Computed values

DFT (PBEsol) run on InAl3O6 (R3), neutral In-on-Al antisite (site 1 of 3), 40-atom cell finished: average outward displacement of the defect's nearest neighbors = 0.165 angstrom, maximum atomic displacement in the host lattice = 0.198 angstrom